Calculated properties

| formula | symmetry | functional | E_form [eV/atom] |
|---|---|---|---|
| monoclinic C3H9Br2IO | C2/c, No. 15 | MACE-MPA-0 (machine-learned potential) | -0.39 |